Formula & Symmetry & System & Theory & Remark & Result \\
\hline
α-cristobalite SiO$_2$(101) at a surface fluorine density of 4.9 nm⁻² & - & etch step (*O)3SiF + CF3(g) → (*O)2SiF• + *OCF3 (CF3• breaking the Si-O back bond, from the O side), 1.63 nm² surface cell & transition-state theory on HSE06-D3(BJ)//r2SCAN+rVV10 & this method missed its lab check on barriers; semilocal DFT tends to lower or remove radicals' barriers & log10 of the rate of crossing the barrier in s⁻¹ (from the gas at 1 Torr, per free site, 25 °C) -56.4; log10 of the rate of crossing the barrier in s⁻¹ (from the gas at 1 Torr, per free site, 250 °C) -31.7; log10 of the rate of crossing the barrier in s⁻¹ (from the gas at 1 Torr, per free site, 600 °C) -18.3; log10 of the rate constant of crossing the barrier in s⁻¹ (from the adsorbed state, 25 °C) -48.1 \\
one Ag atom on free-standing monolayer 1H-MoS2 with two S vacancies, one in each face and as close as they can be, at 4% biaxial tension & - & - & RPBE on r2SCAN+rVV10 geometries & the same calculation in r2SCAN+rVV10 missed its lab check & binding energy (at its deepest site, against the free atom, positive if bound) 1.80 eV; energy relative to the free atom (at the transition state for passing through) 0.20 eV; energy relative to an adatom on the pristine sheet (at its deepest site) -1.71 eV; energy relative to an adatom on the pristine sheet (at the transition state for passing through) 0.29 eV \\
Mn_Al at the Σ3 (111)[1$\bar{1}$0] STGB in CsCl-type RuAl & - & 1 solute atom per 0.62 nm² & DFT-r2SCAN & not checked against measurements & segregation energy from a substitutional site in bulk RuAl (negative if bound) (most stable site) 0.01 eV \\
reaction Co(tmeda)Cl2* → Co(CH3N(CH3)CH2CHN(CH3)CH3)Cl2* + H* on Al/Co-terminated CoAl(110) & - & tmeda: tetramethylethylenediamine & RPBE//rev-vdW-DF2 & - & energy of the transition state relative to the gas-phase reactant 2.21 eV \\
isolated neutral Ar–Rh diatomic system & - & lowest electronic state found, unrestricted calculation & scalar-relativistic r2SCAN & - & net number of unpaired spins (0.6 Å apart) 1; net number of unpaired spins (0.7 Å apart) 1; net number of unpaired spins (0.8 Å apart) 1; net number of unpaired spins (0.9 Å apart) 1; net number of unpaired spins (1 Å apart) 1; net number of unpaired spins (1.1 Å apart) 1 \\
reaction Ni(acac)* + H* → Ni* + Hacac* on Si-terminated NiSi2(111) & - & Hacac: acetylacetone (enol), acac: acetylacetonate & optB88-vdW//rev-vdW-DF2 & this method puts whole depositions too far uphill & reaction energy (each species adsorbed separately) 0.45 eV \\
gaseous CdMe2 & - & name: dimethylcadmium & r2SCAN-D4//ωB97X-D3(BJ) & not checked against measurements & adiabatic ionization energy 8.27 eV \\
gas-phase dissociation NiCl2(NHMe2)⁺ (in loosely held pieces) → NiCl(NHMe2) + Cl⁺ & - & - & ωB97M-V//ωB97X-D3(BJ) & not checked against measurements; a ground state's spin is unsure & dissociation energy at 0 K 7.00 eV \\
wurtzite GaN & P63mc & Fe on Ga's site next to a vacancy of N, charge +2, spin 2, about Cs symmetry, nucleus: Ga with 3 N at 1.87 to 1.88 Å, 3.66 Å from the atom with the most spin & DFT-HSE06 & the isotropic part lacks core polarization & principal ⁶⁹Ga hyperfine value (smallest in size) 2.25 MHz; principal ⁶⁹Ga hyperfine value (middle in size) 5.12 MHz; principal ⁶⁹Ga hyperfine value (largest in size) 5.52 MHz \\
hydroxylated α-Al$_2$O$_3$ (0001) facet with bridge-bonded OH at a surface concentration of 15.3/nm² & - & C atom (in C2H6Al; bonded to 3 H and Al; C-Al 2.02 Å) of the adsorbed product of the step O-SiMe3* + Al2Me6 → O-Al2Me5* + SiMe4 (earlier: SiMe3(NMe2) binds at O-H and loses NMe2 as HNMe2), surface coverage 0.73 nm⁻² & PBEsol ΔSCF on r2SCAN+rVV10 geometries & its lab check passed, but had no case like this; the product may have lower forms & core-level C 1s binding energy (from the vacuum level of the adsorbate-free surface, calibrated to one measured line) 288.10 eV \\
isolated neutral Mn–Sb diatomic system & - & interaction energy as a fraction of the bare internuclear repulsion, lowest state identified & scalar-relativistic r2SCAN & not checked against measurements & screening function (2.2 Å apart) -0.000116; screening function (2.4 Å apart) -0.000184 \\
fluorinated monoclinic ZrO2(-111), with 18.0 F per nm² & - & top Zr atom (originally bonded to already come out onto the surface, 6.4 Å from its site, and has 6 F) carrying 1 Cl (the surface has 1 F fewer), in a rebuilt form of the surface, 1.33 nm² cell & r2SCAN+rVV10 & the surface has many rebuilt forms, and lower ones may exist; the surface is metastable, as it has a lower form & Bader charge of the Zr atom 2.74 e; outward displacement of the Zr atom 0.00 Å; length of the Zr atom's shortest bond to the surface 2.20 Å; number of the Zr atom's remaining bonds to the surface 3 \\
initially clean Si(100)-p(2×2) (asymmetric dimers) with 10.2 H/nm² added & - & recoil ejection of SiH2 from the surface, 1.18 nm² cell, 0 K, one simulation of a 6.548 eV kick along the outward normal to the whole SiH$_2$ unit, which is anchored by 2 Si-Si bonds and whose Si sits 1.27 Å below the top atom & r2SCAN molecular dynamics & - & gain in potential energy (at 8.41 fs) 0.92 eV; gain in potential energy (at 18.07 fs) 2.57 eV; gain in potential energy (at 29.02 fs) 3.97 eV; gain in potential energy (at 45.3 fs) 5.22 eV; gain in potential energy (at 73.9 fs) 5.78 eV; gain in potential energy (at 124.5 fs) 5.75 eV \\
an isolated pair of neutral S atoms & - & lowest electronic state found, classical scattering by the repulsive part of the potential, by centre-of-mass energy & scalar-relativistic CCSD(T) & not checked against measurements & momentum-transfer cross section (at 100 eV) 3.18 Å²; momentum-transfer cross section (at 300 eV) 1.76 Å²; momentum-transfer cross section (at 1000 eV) 0.773 Å²; momentum-transfer cross section (at 3000 eV) 0.327 Å² \\
OH-terminated amorphous InGaZnO$_4$ (6.9 OH nm⁻²) & - & reaction O-H* + HfCl4 → O-HfCl3* + HCl at a full inhibitor layer of (dimethylamino)trimethylsilane (bound by SiMe3(NMe2) + H* → SiC3H9* + C2H7N; 3.4 per nm²), 1.16 nm² supercell & r2SCAN+rVV10 & not checked against measurements; a product has no bond to the surface, and might desorb; a surface atom is drawn up, over an unknown barrier; one patch of a glass that a learned potential made; the slab has a lower form & reaction energy (from the separated reactants to the separated products) 1.17 eV \\
gas-phase dissociation ZnCl(iPr-amd) → ZnCl + iPr-amd & - & iPr-amd: N,N'-diisopropylacetamidinato & B2GP-PLYP-D3(BJ)//ωB97X-D3(BJ) & not checked against measurements & bond dissociation energy at 0 K 3.95 eV \\
layered hexagonal GaN doped with 8.33 cat% La, held flat & - & on a wurtzite-phase (0001) template at +3% epitaxial strain, single quasirandom Ga$_{44}$La$_4$N$_{48}$ supercell & DFT (LDA) & not checked against measurements & lattice constant a 3.319 Å; lattice constant c 4.846 Å \\
gaseous ZnEt2(NCMe)⁻ & - & doublet, anion of: (acetonitrile)diethylzinc & ωB97X-D3(BJ) & the ion is at best metastable & Zn-C distance (center to ligand) 2.026 Å; Zn-N distance 1.990 Å; C-Zn-C angle 136 degrees; C-Zn-N angle 112 degrees \\
Y-doped wurtzite AlN with Y on 4.17% of cation sites & - & no applied stress, one SQS realization with cell contents Al$_{46}$Y$_2$N$_{48}$ & r2SCAN+rVV10 & - & density 3.402 g/cm³; effective polar phonon frequency (perpendicular to c) 657 cm-1; effective polar phonon frequency (along c) 597 cm-1 \\
fluorinated silicate glass (SiOF) containing 7 at.% F (Si$_{36}$F$_8$O$_{68}$ cell) & - & reaction Si-F + H2 → Si-H + HF of one molecule with one Si-F bond, for one 1.59 Å bond picked to give a low-energy transition state, where F bonded to 1 Si is displaced from a four-coordinate Si (F at 1.59 Å, O at 1.61, 1.61 and 1.61 Å) & r2SCAN+rVV10 & not checked against measurements; the glass is a bond-switching model & energy of the molecule beside the bond before it reacts (relative to the free gas and the empty glass) -0.11 eV \\
reaction Ru(Me-amd)2(CO)2(g) + 2 SiH3Cl(g) → RuSi(s) + 2 CH3NCCH2(g) + SiCl2(g) + 2 HCN(g) + 2 CO(g) + 6 H2(g) & - & Me-amd: N,N'-dimethylacetamidinate & RPBE//rev-vdW-DF2 & this method missed its lab check, putting depositions too far uphill & electronic reaction energy 7.41 eV; reaction free energy with each gas at 1 bar (200 °C) -0.46 eV; reaction free energy with each gas at 1 bar (300 °C) -1.84 eV; reaction free energy with each gas at 1 bar (400 °C) -3.22 eV \\
diffusion of the interstitial H along the coincidence interface of Al3Sc(111) with O-terminated α-quartz SiO2(0001) & - & 3:4 surface unit cells, twist angle 30°, in-plane strain in SiO$_2$ of 1.7% and 1.7% & DFT-r2SCAN & this method missed its lab check; an idealized interface; a lower structure may exist & migration barrier (along [10-1]) 1.05 eV; migration barrier (along [-12-1]) 1.05 eV; migration barrier in the easiest direction minus the bulk's 0.89 eV; migration barrier in the easiest direction minus the bulk's, plus the segregation energy -0.52 eV \\
gas-phase ionizing electron–MoH$_2$Cl collision yielding Cl + MoH$_2$⁺ + 2e with the ion in a rearranged structure & - & - & B2GP-PLYP-D3(BJ)//ωB97X-D3(BJ) & not checked against measurements & thermochemical threshold energy at 0 K 10.94 eV \\
TaF$_5$ on the hydroxylated ($\bar{1}$11) facet of monoclinic-phase ZrO$_2$ bearing 4.5 bridging OH nm⁻² & - & adsorbed without dissociation, 0.75/nm² & rev-vdW-DF2//r2SCAN+rVV10 & not checked against measurements; counts from the monomer, though the vapour can be largely dimers; a bond of the surface opens & adsorption energy (negative if bound) -3.11 eV \\